Task: estimate the LAK result for SrBaO2 [Pbcm] ((2+2) SL).
Answer: computed band gap Eg 3.1 eV